According to DFT (r2SCAN), Ga8CuY2 in P4/mmm, no. 123 (+1% uniaxial strain along [100]) has a mean atomic volume of 18 Å³/atom.
According to DFT (r2SCAN), K2TaNbO6 in P4mm (+2% biaxial strain in the (001) plane, other dimensions held) has a calculated Eg^dir of 2.671 eV.
At the DFT (LDA) level, AgCuSnSe3 in Cm (+1.5% uniaxial strain along [100]) (remark: doubtful) shows a density of states N(E) averaged over approximately EF ± 0.2 eV of 0.095 states/eV per atom.
According to MACE-MPA-0 (machine-learned potential), CaSnZr2O6 in Pmm2 (remark: doubtful: it relaxed to a cell whose proportions differ from the given one's by over 8%) has a formation enthalpy of -2.9 eV atom⁻¹.
At the rev-vdW-DF2 level, WMo3Se2Te6 in Cm (-1.5% uniaxial strain along [010], other dimensions held) (remark: doubtful) shows a conduction-band effective mass of 0.51 mₑ.
According to DFT (PBEsol), ordered Hf0.25Zr0.75O2 in I-42m, no. 121 has a mean atomic volume of 11 Å³/atom.
According to PBE0@PBE, ordered Ge2.5Si0.5N4 in I-4, no. 82 has a calculated band gap of 4.5 eV.
According to r2SCAN+rVV10, CdZnTe2 in P-3m1 has a conduction-band effective mass of 0.15 mₑ.